LiSeAsTe (Cm) by RPA@r²SCAN => enthalpy of formation -0.46 eV per atom
TaMoCo6 (P-6m2) by MACE-MPA-0 (machine-learned potential) => enthalpy of formation -0.13 eV per atom